When gaseous Ru(CO)4(PH3) (name: tetracarbonyl(phosphine)ruthenium) is calculated with G0W0@ωB97X-D3(BJ)//ωB97X-D3(BJ) (remark: not checked against measurements), the binding energy of occupied level 19 (counted from the highest, with levels of like energy grouped) is 34.9 eV.
We ran r²SCAN on a Si vacancy near the interface in a HfO2/SiO2/Si(110) stack (interface 1: upper (110) face of Si next to SiO2, distance into Si: 6.5 Å, site coordination: 4 Si) (remark: one site in one model; a nearby site is lower; a lower state of another sort isn't counted; the same calculation in HSE06 missed its lab check) and found that its transition level above valence band of Si (-1/-2) is 0.70 eV.
When I-substituted β-Ga2O3 (C2/m, I on O sites, I/(I+O) = 5.56 at.%, 3.2×10²¹ cm⁻³) (supercell with periodic neutral dopants, site neighbouring 3 Ga with 1 at tetrahedral sites, lattice constants from r2SCAN for the undoped host, no spin-orbit) is calculated with r²SCAN (remark: not checked against measurements), the number of free electrons per dopant is 1.
We ran ωB97X-D3(BJ) on the gas-phase reaction Nb(NH2)2Cl3 + NH3 → Nb(NH2)3Cl2 + HCl and found that its activation entropy at 298 K and 1 bar (from separated reactants, singlet path) is -155.2 J/(mol K) and its zero-point contribution to the activation enthalpy (from separated reactants, singlet path) is -6.6 kJ/mol.
We ran LC-ωPBE-D3(BJ)/SMD//B3LYP-D4 on the aqueous Si–Ge oxidation reaction between H2O2 and the Si(GeH3)(OH)2–GeH3 molecular cluster model of SiGe (multistep oxidation in 1 M etchant with 2 extra explicit solvent waters) (remark: this method missed its lab check) and found that its Gibbs energy of the reactant complex relative to the separated reactants (25 °C) is 18.7 kJ/mol, its Gibbs energy of the first transition state relative to the separated reactants (Si-O forms and 2 H transfers, 25 °C) is 105.7 kJ/mol, its Gibbs energy of the intermediate relative to the separated reactants (adduct, 25 °C) is 79.7 kJ/mol, its Gibbs energy of the second transition state relative to the separated reactants (Ge-O forms, Si-Ge breaks, O-O breaks and H transfer, 25 °C) is 103.7 kJ/mol and its Gibbs energy of the product complex relative to the separated reactants (25 °C) is -451.9 kJ/mol.
We ran ωB97M-V/C-PCM//B3LYP-D4 on F⁻-induced Si–O bond scission in the SiO2 model cluster Si(OSiH3)F2-OSiH3 in water (plus 4 explicit H2O, etchant conc. 1 M, proceeding associatively) (remark: this method missed its lab check) and found that its Gibbs energy of the reactant complex relative to the separated reactants (25 °C) is 22.3 kJ/mol, its Gibbs energy of the first transition state relative to the separated reactants (Si-F forms, 25 °C) is 22.4 kJ/mol, its Gibbs energy of the first intermediate relative to the separated reactants (adduct, 25 °C) is -12.7 kJ/mol, its Gibbs energy of the second transition state relative to the separated reactants (Si-O forms, 25 °C) is 10.3 kJ/mol, its Gibbs energy of the second intermediate relative to the separated reactants (adduct, 25 °C) is -1.4 kJ/mol and its Gibbs energy of the third transition state relative to the separated reactants (3 H transfers, 25 °C) is 38.7 kJ/mol.
We ran r2SCAN + harmonic transition-state theory on V_O close to the interface in SiO2/Si(001) model 3 (2.0 Å into the amorphous SiO2 from interface 1, total charge +1, reaction: among the atoms of Si-H-Si, a step that breaks Si-H and forms Si-Si and O-H) (remark: one path at one site in one model; a more direct path may be much lower; the products have a lower arrangement; only H's modes are counted; no tunnelling; not checked against measurements) and found that its kinetic isotope effect on the reverse rate, hydrogen over deuterium (at 125 °C) is 4.5 and its kinetic isotope effect on the reverse rate, hydrogen over deuterium (at 400 °C) is 2.5.
We ran ωB97M-V//ωB97X-D3(BJ) on the prereaction complex for the ligand exchange TaBr5(g) + SiH(CH3)3(g) → TaHBr4(g) + SiBr(CH3)3(g) (multiplicity = 1) (remark: not checked against measurements) and found that its enthalpy at 298 K relative to the separated reactants is -50.8 kJ/mol.
We ran r2SCAN+rVV10 on the reaction O(surface) + 2 HF(g) → 2 F(surface) + H2O(g) on fluorinated β-Ga2O3(010) after reconstruction, featuring terminal and bridging F, where each of 2.2 O per nm² is replaced by 2 F (1.37 nm^2 surface supercell) (remark: not checked against measurements; a rebuilt layer, which a real surface needn't reach) and found that its mean reaction energy (from zero up to this coverage) is -0.94 eV.
When the reaction SiH3* → SiH2* + H* (decomposition of an adsorbed fragment; the group's H moves to a surface Ge atom that is three or more bonds from its site, and its Si atom bonds to a surface Ge atom that is two bonds from its site) at the two atoms of one dimer (Ge-SiH3 and Ge-H) on otherwise clean Ge(001)-2x1 strained in plane by −3.0% (periodic surface cell, 2.41 nm²) is calculated with transition-state theory on HSE06-D3(BJ)//r2SCAN+rVV10 (remark: r2SCAN+rVV10 missed its lab check on barriers; a lower path may exist; a state with two lone dangling bonds may have a lower, spin-polarized form), the log10 of the rate constant of crossing the barrier in s⁻¹ (300 °C) is -1.3, the log10 of the rate constant of crossing the barrier in s⁻¹ (400 °C) is 0.7 and the log10 of the rate constant of crossing the barrier in s⁻¹ (500 °C) is 2.2.
When Ta on Ga's site in luzonite Ga3AlAs4 (space group P-43m) (an ordered alloy) is calculated with r²SCAN, the Bader charge of the Ta atom (defect charge +2) is 1.60 e, the Bader charge of the Ta atom (defect charge +1) is 1.47 e and the Bader charge of the Ta atom (defect charge 0) is 1.29 e.
When Bi_3/RuAl(110) (clean surface) (putative global minimum, unreacted with the surface) is calculated with RPBE (remark: the same calculation in r2SCAN+rVV10 missed its lab check), the binding energy per atom against isolated adatoms (positive if bound) is 0.03 eV, the energy to detach one atom as an isolated adatom is 0.04 eV and the binding energy per atom against free atoms (positive if bound) is 3.25 eV.
We ran optB88-vdW//rev-vdW-DF2 on Ir(MeCp)(chd) adsorbed on Ir(211) precovered with 7.7 CO per nm² (1.82 nm² cell, chd: 1,3-cyclohexadiene) (remark: the same calculation in rev-vdW-DF2 missed its lab check on clean surfaces; an adsorbate's ring lies on the surface, and has nearly left its metal) and found that its adsorption energy (negative if bound) is -1.60 eV.
We ran rev-vdW-DF2 on subsurface interstitial F under the Cu(100) surface (the most weakly bound atom of an adsorbed layer of 10.2 F atoms/nm² (6 per cell), with the others left on the surface, most stable site 2.15 to 4.3 Å deep) (remark: a host atom moved far off its site; metastable, as a structure with a displaced host atom lies lower) and found that its largest displacement of a host atom (in the cell, from all its F atoms together) is 1.25 Å and its strain energy of the host lattice (in the cell, from all its F atoms together) is 2.12 eV.
When B on Si's site next to interstitial Mn in diamond cubic Si (space group Fd-3m) (net spin 5 μB at charge +1 and 4 μB at charge 0) is calculated with DD-r2SCAN + one-dimensional multiphonon theory with HSE06 coupling (remark: from an extrapolated curve; other routes probably dominate; such values missed their lab check badly, and real capture can be far faster), the direct multiphonon capture cross-section at 300 K (electron capture at charge +1) is 1.8e-19 cm².
We ran RPBE on r2SCAN geometries on substitutional Nb on the Ni site in amorphous Ni50Ta50 (average over sites) (remark: not checked against measurements; a learned potential made the glass; some hops end in hardly any well; only 1 site gave a value; sites were chosen for an easy hop of the host's atom) and found that its barrier to hop into a neighbouring Ni vacancy is 2.55 eV.
We ran HSE06 on the complex formed by Zr at the Si position and Zr at the Si position in quartz (silica) (space group P3_221) (charge +1, spin 1/2, about C1 symmetry, nucleus: O with 1 Si at 1.62 Å and 1 Zr at 1.93 Å, 2.47 Å from the atom with the most spin) and found that its isotropic ¹⁷O hyperfine coupling a is -19.3 MHz, its axial ¹⁷O hyperfine coupling b (A∥ = a + 2b) is -11.6 MHz, its quadrupole coupling eQVzz/h of ¹⁷O is -2.62 MHz, its field-gradient asymmetry η is 0.08, its net spin on the atom (in its Voronoi cell) is 0.064 electrons and its net s spin on the atom (in its PAW sphere) is 0.003 electrons.
We ran r2SCAN+rVV10 on polar orthorhombic (Pca21) ZrO2 with Ce on 6.25% of the cation sites ((111) film at +1% biaxial strain, one quasi-random Zr30Ce2O64 cell, uniform polarization reversal through the tetragonal structure) (remark: this method missed its lab check; real films switch at far lower fields) and found that its intrinsic coercive field from the path's steepest slope (forward) is 8.1 MV/cm and its intrinsic coercive field from the path's steepest slope (backward) is 7.9 MV/cm.
When Cu at the Zn position in sphalerite zinc selenide (charge -1, atom: Zn with 4 Se at 2.42 to 2.47 Å, 4.0 Å from the defect) is calculated with r2SCAN ΔSCF (remark: such values missed their lab check, which had only other elements), the core-level Zn 2p binding-energy shift (relative to the perfect crystal) is -0.41 eV, the initial-state part of the Zn 2p shift (relative to the perfect crystal) is -0.39 eV and the final-state (screening) part of the Zn 2p shift (relative to the perfect crystal) is -0.02 eV.
When an O atom (bonded to 4 Zn; 3.67 Å from the defect) at an O vacancy (charge +2; the missing O was bonded to 1 Ga and 2 Zn; nearest metals Zn at 2.4 Å, Ga at 2.4 Å, Zn at 3.0 Å, Zn at 3.2 Å and Zn at 3.5 Å) in amorphous Ga-Zn oxide (Ga:Zn = 1:2) is calculated with r²SCAN (remark: such values missed their lab check; a learned potential made the glass), the quadrupole coupling C_Q of ¹⁷O is -2.70 MHz and the field-gradient asymmetry η is 0.72.
We ran HSE06 on Mn_Mo with adjacent adsorbed H in monolayer 2H-MoTe2 without substrate (remark: the same atoms are lower as another defect; such sites, shapes and spins missed their lab check) and found that its distance from the H atom to its nearest neighbour, Te (charge -1) is 1.69 Å, its height of the H atom above the sheet's outer atomic plane (charge -1) is 1.35 Å, its Bader charge of the H atom (charge -1) is -0.25 e, its distance from the Mn atom to its nearest neighbour, Te (charge -2) is 2.62 Å, its Bader charge of the Mn atom (charge -2) is 0.86 e and its distance from the H atom to its nearest neighbour, Te (charge -2) is 1.70 Å.
We ran LAK on r2SCAN geometries on an O atom (bonded to 1 Ga and 2 Zn; 2.89 Å from the defect) at an O vacancy (charge 0; the missing O was bonded to 2 Ga and 1 Zn; nearest metals Ga at 1.5 Å, Ga at 1.6 Å, Zn at 2.3 Å, Zn at 3.3 Å and Ga at 3.6 Å) in amorphous Ga-Zn mixed oxide with a molar Ga-to-Zn ratio of 1:1 (remark: such values missed their lab check; a learned potential made the glass) and found that its quadrupole coupling C_Q of ¹⁷O is 5.44 MHz.
When the recoil ejection of WCl from the surface of clean W(110) surface after addition of 3.5 Cl/nm² (kick along the outward normal to the group WCl as a whole with ligands that it shared with its neighbours, which has 10 W-W and 2 Cl-W bonds to the surface and whose W lies 1.91 Å below the highest atom, 0.85 nm² cell at 0 K) is calculated with r²SCAN (remark: this method missed its lab check on differences between elements' cohesive energies), the frozen-atom removal energy (to take neutral WCl far away with every atom frozen) is 10.87 eV.
We ran r2SCAN ΔSCF on r2SCAN+rVV10 geometries on a C atom (bonded to 3 F and C; one of 2 alike) of intact adsorbed hexafluoroacetylacetone (enol) on bare (110) face of NiAl (1.08 nm⁻² coverage) (remark: not checked against measurements) and found that its core-level C 1s binding-energy shift (relative to C bonded to 3 F and C in gaseous Hhfac, a mean over 2 such atoms, after adding the adsorbate-free surface's work function) is -2.52 eV, its initial-state part of the C 1s shift (relative to C bonded to 3 F and C in gaseous Hhfac, a mean over 2 such atoms, after adding the adsorbate-free surface's work function) is -0.33 eV and its final-state (screening) part of the C 1s shift (relative to C bonded to 3 F and C in gaseous Hhfac, a mean over 2 such atoms, after adding the adsorbate-free surface's work function) is -2.19 eV.
When NH2NH on the TMM-covered Ru(0001) surface (2.0 TMM nm⁻²) (1.02 nm² cell, tmm: trimethylenemethane) is calculated with rev-vdW-DF2, the shortest bond from adsorbate N to surface Ru is 2.11 Å, the N-H bond length within the adsorbate is 1.03 Å and the N-N bond length within the adsorbate is 1.45 Å.
We ran LAK on r2SCAN geometries on an O atom (bonded to 1 In and 2 Ga at 1.85 to 2.08 Å) in amorphous In-Ga-Zn-O (In:Ga:Zn = 1:4:1) (quenched, defect-free, sample ID 3) (remark: such values missed their lab check; a learned potential made the glass) and found that its quadrupole coupling C_Q of ¹⁷O is 3.82 MHz.
When the gas-phase dissociative electron attachment e⁻ + SeMe(OSiMe3) → Se(OSiMe3) + CH3⁻ is calculated with ωB97M-V//ωB97X-D3(BJ) (remark: not checked against measurements), the thermochemical threshold energy at 0 K is 2.50 eV.
We ran harmonic transition-state theory on r2SCAN+rVV10//rev-vdW-DF2 on CH3CH2OH* dissociation to CH2CH2OH* and H* on the Rh(111) surface at a Cp precoverage of 1.9 nm⁻² (cell cross-section 1.57 nm^2) (remark: the same calculation in rev-vdW-DF2 missed its lab check on clean surfaces' barriers; any barrier to entering the layer is left out; the slab's lower magnetic state isn't used) and found that its log10 of the reaction probability per collision from the gas (300 °C, if the layer doesn't block it) is -2.4.
We ran HSE06 on the complex formed by Y at the Hf position and F at the O position in HfSiO4 (hafnium silicate) (space group I4_1/amd) (charge +1, spin 1/2, about Cs symmetry, nucleus: F with 1 Si at 1.66 Å, 1 Y at 2.30 Å and 1 Hf at 2.51 Å, part of the defect, 4.33 Å from the atom with the most spin) (remark: in a test radical the isotropic part was over 25% off the all-electron value) and found that its isotropic ¹⁹F hyperfine coupling a is -0.47 MHz and its axial ¹⁹F hyperfine coupling b (A∥ = a + 2b) is 0.79 MHz.
When a C atom (bonded to 2 O and C) of intact adsorbed CF3COOH on fluorinated monoclinic HfO2(-111), with 18.3 F per nm² (coverage 0.76 per nm²) is calculated with r2SCAN on r2SCAN+rVV10 geometries (remark: the surface is metastable, as it has a lower form; a bond of the surface opens), the Bader charge of C (ground state) is 1.73 e.
We ran ωB97X-D3(BJ) on an intermediate of the gas-phase ligand exchange Rh(EtCp)(chd) + AlCl3 → Rh(chd)Cl + Al(EtCp)Cl2 (singlet, with both the old and the new bonds; chd: 1,3-cyclohexadiene) and found that its entropy at 298 K and 1 bar relative to the separated reactants is -184.7 J/(mol K), its Rh-Cl distance (additional bond between the two reactants) is 2.58 Å, its Rh-Cl Mayer bond order (additional bond between the two reactants) is 0.38 and its total Hirshfeld charge on the first reactant's atoms is 0.21 e.
We ran PBEsol on HSE06 geometries on the complex formed by a H interstitial and B at the Al position in wurtzite aluminum nitride (charge 0, spin 1/2, about Cs symmetry, nucleus: Al with 4 N at 1.89 to 1.93 Å, 3.13 Å from the atom with the most spin, mean of 2 alike) (remark: this charge is never the stable one; the isotropic part lacks core polarization) and found that its isotropic ²⁷Al hyperfine coupling a is 22.8 MHz and its axial ²⁷Al hyperfine coupling b (A∥ = a + 2b) is 1.40 MHz.